Formula & Space group & System & Functional & Remark & Result \\
\hline
H-loss step CH$_{3}$CH* → CH$_{3}$C* + H* on the ScSi(010) slab (Sc/Si-terminated, bulk cell edges c < a < b) & - & - & harmonic transition-state theory on RPBE//rev-vdW-DF2 & - & log10 of the rate constant of the forward reaction in s⁻¹ at 200 °C 3.2; log10 of the rate constant of the forward reaction in s⁻¹ at 300 °C 4.8; log10 of the rate constant of the forward reaction in s⁻¹ at 400 °C 6.0; log10 k$_{b}$ (s⁻¹ per site, unit coverages) at 300 °C 3.5 \\
amorphous 1:1:2 indium-gallium-zinc oxide & - & O atom (bonded to 1 In, 1 Ga and 2 Zn; 3.55 Å from the defect) at interstitial H (charge +1; as a hydroxyl; nearest metals Ga at 2.3 Å, Zn at 2.4 Å, Ga at 2.7 Å, Zn at 2.9 Å and Ga at 3.6 Å) & r2SCAN & such values missed their lab check; a learned potential made the glass & ¹⁷O NMR quadrupolar coupling parameter C_Q -2.46 MHz; quadrupole asymmetry parameter η 0.34 \\
the gas-phase dissociative electron attachment e⁻ + SiMe2(OH)2 → SiMe2(OH) + OH⁻ & - & - & r2SCAN-D4//ωB97X-D3(BJ) & not checked against measurements & thermodynamic threshold energy at 0 K 3.89 eV \\
single layer of NbOI$_{2}$-type NbOBr$_{2}$ & - & in a form with the cell's two metals shifted opposite ways, on the polar form's lattice & PBEsol & not checked against measurements & E − E$_{polar}$ 5.59 meV per 8-atom cell \\
Ag at the Σ3 (112)[1-10] symmetric tilt grain boundary in bcc Mo & - & substituting on the most open Mo site, one solute atom per 0.73 nm² & r2SCAN & this method missed its lab check & segregation energy ΔE$_{seg}$ from a bulk Mo substitutional site (negative if bound) -0.30 eV \\
amorphous Al$_{2}$O$_{3}$ with 7.2 OH/nm² & - & reaction BuPO3H2 → O2P(OH)Bu* + H* (by O-H scission; BuPO3H2 = butylphosphonic acid), 1.11 nm² surface unit cell, gas-phase pressure of 10 Pa & transition-state theory on HSE06-D3(BJ)//r2SCAN+rVV10 & r2SCAN+rVV10 missed its lab check on sticking probabilities; one patch of a glass that a learned potential made; other bonds change too; the product can fall back, so it assumes a further step that takes 1 s; the slab has a lower form; with estimated vibrations & common logarithm of the net per-site reaction rate in s⁻¹ at 150 °C, competition from other reactions ignored -1.4; common logarithm of the net per-site reaction rate in s⁻¹ at 250 °C, competition from other reactions ignored -0.8; common logarithm of the net per-site reaction rate in s⁻¹ at 350 °C, competition from other reactions ignored -0.3; common logarithm of the net per-site reaction rate in s⁻¹ at 450 °C, competition from other reactions ignored -0.3 \\
Ag_Ta in a-Ta$_{50}$N$_{32}$O$_{18}$ & - & average over sites & RPBE on r2SCAN geometries & not checked against measurements; a learned potential made the glass & energy of substitution with Ag and Ta chemical potentials taken from the bulk elements 2.02 eV \\
CH$_{3}$CH$_{2}$CHCH$_{2}$/Ru(0001) adsorption system & - & - & rev-vdW-DF2 & - & change in zero-point vibrational energy (ZPVE) upon adsorption -0.07 eV; sum of net atomic Bader charges over the adsorbate -0.29 e; work function change upon adsorption at one adsorbate per 1.02 nm² -0.84 eV; highest harmonic vibrational frequency of the adsorbate 3018 1/cm \\
subsurface sulfur occupying an interstitial position in Ir(111) & - & 1.7 S nm⁻², minimum-energy site for 2.15 Å ≤ depth ≤ 4.3 Å & rev-vdW-DF2 & this method missed its lab check on pure metals; a host atom moved far off its site & sulfur absorption energy from H$_{2}$S gas with release of H$_{2}$ gas (positive = endothermic) 4.28 eV; relative energy (on-surface sulfur taken as zero) 6.66 eV \\
extra Sn atom in organosilicate glass (SiCOH) whose bridges are one-quarter CH$_{2}$ & - & charge state +1, E$_{F}$ at midgap, averaged over the lowest-energy site of each cell & PBEsol on r2SCAN geometries & not checked against measurements; the glass is a bond-switching model & formation energy in the Sn-rich limit (bulk Sn reference) 2.78 eV; insertion energy relative to an isolated Sn atom -0.79 eV \\
bare AlN(10-10) & - & band of the rock of CH3 bonded to Si (the 3rd highest in wavenumber of 3 such; one mode per cell) at the reacting site after the step SiMe3(NMe2) → SiMe3* + NMe2*, 0.9 nm² per periodic cell & PBEsol & the product may have lower forms & harmonic wavenumber 753 1/cm \\
3-layer stack of InSe in AbbA CaaC AccA stacking & - & stacking listed bottom to top, anions in uppercase & HSE06 on r2SCAN+rVV10 geometries & not checked against measurements & VBM with respect to the top-side vacuum level (at 0.13 of the way from Γ to M) -6.018 eV; layer-resolved VBM weight (layer 1, numbered bottom to top) 26 %; layer-resolved VBM weight (layer 2, numbered bottom to top) 49 %; layer-resolved VBM weight (layer 3, numbered bottom to top) 25 %; CBM energy at the Γ point referenced to the top-surface vacuum level -4.373 eV; fraction of the CBM probability density in layer 1 from the bottom 31 % \\
cubic In$_{2}$O$_{3}$ & - & H in an interstitial position neighboring F in an interstitial position, charge +1, spin 1/2, about C1 symmetry, nucleus: In with 6 O at 2.09 to 2.24 Å, 2.24 Å from the atom with the most spin & PBEsol on HSE06 geometries & the defect's images may have set the spin's place; the isotropic part lacks core polarization & isotropic part of the ¹¹⁵In hyperfine interaction -152 MHz; anisotropic ¹¹⁵In hyperfine interaction constant b (A∥ = a + 2b) -0.55 MHz \\
SiH$_{4}$/C54-TiSi$_{2}$(001) adsorption system with a bare substrate & - & adsorbed without dissociation, 0.64/nm² & RPBE & not checked against measurements; the thin slab distorts; the surface is metastable, as it has a lower form & adsorption energy (negative if bound) -0.37 eV \\
alpha-quartz SiO$_{2}$ & P3$_{2}$21 & C at the Si position, total spin moment of 1 μB in the -1 charge state and 0 μB in the -2 charge state & DD-r2SCAN & it has rearranged away from the named sites; one charge is never the lowest (negative U); the same atoms are lower as another defect & trap level E$_{t}$ − E$_{v}$ (-/2-) 9.30 eV; trap depth E$_{c}$ − E$_{t}$ (-/2-) 1.28 eV \\
ZrO$_{2}$:Ba (Pca2₁, 3.12% cation-site substitution, 1.56% of O sites vacant for charge balance) & - & Zr$_{31}$BaO$_{63}$ SQS (one configuration), (001) film strained biaxially by -1%, collective polarization reversal, anions crossing the cation planes, Pbcm-mediated & r2SCAN & not checked against measurements & polarization reversal barrier 132.8 meV per formula unit; ΔE(reversed − initial), same dopant site occupancy -0.1 meV per formula unit; P$_{s}$ = ΔP/2 along the c axis 63.3 μC cm⁻² \\